First-principles data

NbFe2In intermetallic [Fm-3m], (1 1 0) slab, 4.3 Å film; HISS; total magnetic moment per atom 1.3 μ_B/atom
NaLiMnBr4 (sodium lithium manganese bromide) [I-4]; vdW-DF-C09; total magnetic moment per atom 0.7 μ_B/atom
VIrAl2 intermetallic [Fm-3m]; r2SCAN-L; total magnetic moment per atom 0.7 μ_B/atom
LaCmCl6 [P-6]; DFT (PBEsol); total magnetic moment per atom 0.9 μ_B/atom
Cu2Ru3O8 (copper ruthenium oxide) [C2/m], (1 0 0) slab, 9.4 Å film; DFT (r2SCAN); total magnetic moment per atom 0.2 μ_B/atom
CrPdP (chromium palladium phosphide) [P-62m], (10-10) slab, 5.5 Å film; rev-vdW-DF2+SOC; total magnetic moment per atom 1.1 μ_B/atom
MnAu2Sn6 intermetallic [Immm], (0 0 1) slab, 7.1 Å film; hybrid DFT (HSE06); total magnetic moment per atom 0.4 μ_B/atom
Ca2CuFeO3S(1 0 0) surface [P4/nmm], 5.6 Å film; HISS (remark: doubtful: the run may have ended in a false, metastable or unconverged electronic or spin state); total magnetic moment per atom 0.6 μ_B/atom
CsVMo2O8 (cesium vanadium molybdenum oxide), thin (10-10)-oriented layer, about 15 Å thick; DFT (PBEsol); total magnetic moment per atom 0.2 μ_B/atom
TiVCoAl intermetallic, thin (110)-oriented layer, about 8 Å thick; BEEF-vdW; total magnetic moment per atom 0.7 μ_B/atom
Mo4CoGaS8 [F-43m]; hybrid DFT (HSE06); total magnetic moment per atom 0.1 μ_B/atom
HfS2Te2V, ultrathin sheet; r2SCAN+rVV10; total magnetic moment per atom 0.2 μ_B/atom
FePtNi intermetallic [C2], (0 0 1) slab, 10.6 Å film; hybrid DFT (HSE06) (remark: doubtful: the run may have ended in a false, metastable or unconverged electronic or spin state); total magnetic moment per atom 1.5 μ_B/atom
CoNi, (001) film, about 8 Å thick ({10-11} on the underlying hexagonal axes); OFR2; total magnetic moment per atom 1.2 μ_B/atom
MnSi2 (manganese silicide) [I4/mmm]; MS0; total magnetic moment per atom 0.3 μ_B/atom
HoAgTe2 (holmium silver telluride) [P-421m]; DFT (PBEsol); total magnetic moment per atom 1.0 μ_B/atom
Co4PtNi2 intermetallic [R3m]; DFT (PBEsol); total magnetic moment per atom 1.2 μ_B/atom
CsVI3 (cesium vanadium iodide) [P63/mmc], (10-10) slab, 20.7 Å film; hybrid DFT (HSE06) (remark: not the ground state); total magnetic moment per atom 0.6 μ_B/atom
CrRh5 [Cmmm], (010) surface, 11.2 Å film; DFT (r2SCAN); total magnetic moment per atom 0.2 μ_B/atom
FeCo5 intermetallic [P-3m1]; HSE12s; total magnetic moment per atom 2.3 μ_B/atom
Mn3NiSn8 intermetallic [P422]; DFT (PBEsol) (remark: not the ground state); total magnetic moment per atom 0.5 μ_B/atom
RhNi3 intermetallic [Pm-3m]; hybrid DFT (HSE06); total magnetic moment per atom 1.0 μ_B/atom
Ni3Fe intermetallic [P63/mmc]; SCAN+rVV10; total magnetic moment per atom 1.3 μ_B/atom; vs measured: Ni3Fe (Cu3Au type, Pm-3m): saturation moment per atom 1.2 μB (ordered, approximate)
Al4Co4Ir2NiPtTi4 [I-42m]; DFT (PBEsol); total magnetic moment per atom 0.2 μ_B/atom
Fe6Nb7 mu phase; r2SCAN+rVV10; total magnetic moment per atom 1.0 μ_B/atom
Mg4ZnNi3O8 (magnesium zinc nickel oxide) [P-6m2]; AM05+U; total magnetic moment per atom 0.4 μ_B/atom
Fe2Pd6Cu intermetallic [Fmmm], (0 0 1) slab, 11.6 Å film; DFT (PBEsol); total magnetic moment per atom 0.9 μ_B/atom
RhNi5Cu6 intermetallic [P2/m]; DFT (PBEsol); total magnetic moment per atom 0.1 μ_B/atom
Ru7Co intermetallic [P-6m2], (11-20) slab, 4.0 Å film; DFT (LDA); total magnetic moment per atom 0.2 μ_B/atom
TiCo2Si (titanium cobalt silicide) [Fm-3m]; DFT (LDA); total magnetic moment per atom 0.4 μ_B/atom; vs measured: saturation moment per atom 0.49 μB (L2_1)
NiAg2Al5 intermetallic [R3m], (11-20) slab, 4.3 Å film; DFT (PBEsol); total magnetic moment per atom 0.0 μ_B/atom
Ga2V2O7 (gallium vanadium oxide) [C2/m]; DFT (r2SCAN); total magnetic moment per atom 0.2 μ_B/atom